First-principles data

According to HSE06 hybrid DFT, interstitial H near the interface of SiO2 on the polar faces of 4H-SiC (model 3) (3.1 Å into the amorphous SiO2 from interface 1, the Si face, (0001), of 4H-SiC against SiO2, bonded to 1 O at charge +1, bonded to 1 Si at charge -1) (remark: one site in one model; a metastable level; its rebonding leaves an atom further out short of a bond; the defect moves or rebonds away from this site; its depth differs with its charge; this method missed its lab check; includes rebonding) has a vertical level above valence band of 4H-SiC (charge 0 to +1) of 0.71 eV, a relaxation energy after the vertical transition (charge 0 to +1) of 1.48 eV and a mass-weighted displacement ΔQ between the charge states (+1/0) of 5.2 amu^½ Å.